How well do first-principles methods describe Na2W4O13 (P-1)?

Formation energy: measured: -4157.6 kJ/mol, or -2.2679 eV/atom (formation enthalpy, 298 K) | calculated: DFT-r2SCAN -2.333 eV/atom; r2SCAN+rVV10 -2.348 eV/atom
Band gap: measured: 3.1 eV | calculated: DFT-r2SCAN 2.32 eV; G0W0 with spin-orbit coupling 4.28 eV; r2SCAN+rVV10 2.28 eV; DFT-HSE06 3.23 eV